PBEsol run on Zn2ZrSc (Fm-3m) finished: incompressibility = 100 GPa
PBEsol run on Zr6C2O (Pnnm) finished: incompressibility = 154 GPa
r2SCAN run on AlAgSiTe3Se (P1) finished: incompressibility = 33 GPa
EAM (force field) run on Co8Pt3 (C2/m) finished: incompressibility = 199 GPa
PBEsol run on Fe2CoSi (I4/mmm) finished: incompressibility = 249 GPa
PBEsol run on MoNb7 (I4/mmm) finished: incompressibility = 192 GPa
PET-OMat-S (machine-learned potential) run on CrFe5Al4 (P4/mmm) finished: incompressibility = 179 GPa
PET-OMat-S (machine-learned potential) run on In7P6As (Cm) finished: incompressibility = 57 GPa
PET-OMat-S (machine-learned potential) run on Ti6BSb2 (P-62m) finished: incompressibility = 120 GPa
MACE-MPA-0 (machine-learned potential) run on CrNb2TaN2 (P4/nmm) finished: incompressibility = 290 GPa
PBEsol run on IrMgGe (P4/nmm) finished: incompressibility = 117 GPa
MACE-MPA-0+D3(BJ) (machine-learned potential) run on BiZn2SbN4 (Pmn2_1) finished: incompressibility = 127 GPa
PET-OMat-S (machine-learned potential) run on Si4C3Sn (R3m) finished: incompressibility = 134 GPa
MACE-MPA-0 (machine-learned potential) run on AlFe5Mn2 (I4/mmm) finished: incompressibility = 141 GPa
r2SCAN run on Au7InGe2 (I4/mmm) finished: incompressibility = 110 GPa
SevenNet-0 (machine-learned potential) run on ZnCdMgO3 (C2/m) finished: incompressibility = 136 GPa
PBEsol run on AgScF4 (P2_1/c) finished: incompressibility = 31 GPa
r2SCAN run on Al2RhNb (Cmmm) finished: incompressibility = 177 GPa
MACE-MPA-0 (machine-learned potential) run on Fe4YAs2 (P4_2/mnm) finished: incompressibility = 111 GPa
HISS run on CaCsHClF (Pmmm) finished: incompressibility = 31 GPa
PBEsol run on SrSiV2O8 (P-3) (remark: doubtful: the cell is unstable against strain in DFT) finished: incompressibility = 77 GPa
PBEsol run on Ga2CoIr (P4/mmm) finished: incompressibility = 216 GPa
PBEsol run on NaAgCdSe2 (P3m1) finished: incompressibility = 34 GPa
PBEsol run on Cd4O2SeS (I-4) finished: incompressibility = 77 GPa
PBEsol run on CaYZn4 (Immm) finished: incompressibility = 62 GPa
r2SCAN run on Ni4Fe (I4/m) finished: incompressibility = 210 GPa
r2SCAN run on InKTe2 (I4/mcm) finished: incompressibility = 19 GPa
MACE-MPA-0 (machine-learned potential) run on WTaZrHfSi2 (Pmn2_1) finished: incompressibility = 196 GPa
rVV10 run on TlMoOI4 (C2) (remark: not the ground state) finished: incompressibility = 19 GPa
PBEsol run on Zr3MnAl3Si2 (P-62m) finished: incompressibility = 138 GPa
SevenNet-l3i5 (machine-learned potential) run on HfZrAu10Ag4 (Cmmm) finished: incompressibility = 136 GPa
PBEsol run on Fe2MnGe (F-43m) finished: incompressibility = 231 GPa